compound; space group; method; ΔH_f [eV atom⁻¹]
orthorhombic AgAu₂Sn; Cmc2₁; DFT-r2SCAN; 0.01